Calculated properties

DFT (r2SCAN) gives GdHHf$_{7}$O$_{15}$ (#1) (remark: the magnetic order is undecided) a net moment of 0.3 μB per atom.
hybrid DFT (HSE06) predicts that Ag$_{15}$Ge$_{8}$Mg$_{8}$Se$_{32}$Tl (#81) has a net moment of 0.0 μB per atom.
DFT (r2SCAN) gives Zr2CN (P4/mmm) a net moment of 0.0 μB per atom.
r2SCAN+rVV10 predicts that Li2CuSbS4 (I-42m) has a net moment of 0.0 μB per atom.
HSEsol predicts that Ag$_{4}$Al$_{4}$GeTe$_{16}$Zn$_{7}$ (#81) has a net moment of 0.0 μB per atom.
DFT (r2SCAN) gives AsBiO$_{6}$Zn (#163) a net moment of 0.0 μB per atom.
DFT (r2SCAN) gives CsNb$_{4}$S$_{4}$Ta$_{26}$ (#123) a net moment of 0.0 μB per atom.
r2SCANh gives O$_{32}$PdSn$_{7}$Sr$_{16}$ (#2) a net moment of 0.0 μB per atom.
r2SCANh gives Rb4SiO4 (I-4) a net moment of 0.0 μB per atom.
DFT (r2SCAN) predicts that Pt2MnAl (I4/mmm) has a net moment of 1.1 μB per atom.
r2SCAN+rVV10 gives ClSeZn (#2) a net moment of 0.0 μB per atom.
DFT (r2SCAN) gives La12UIr5O36 (P-1) a net moment of 0.1 μB per atom.
r2SCAN+rVV10 predicts that LiW3Si6 (P4/nmm) (remark: the magnetic order is undecided) has a net moment of 0.0 μB per atom.
DFT (r2SCAN) gives C40 niobium digermanide a net moment of 0.0 μB per atom.
DFT (r2SCAN) predicts that AsSSi$_{2}$TaZr (#129) has a net moment of 0.0 μB per atom.
r2SCAN+rVV10 gives BaMg$_{4}$Te$_{5}$ (#198) a net moment of 0.0 μB per atom.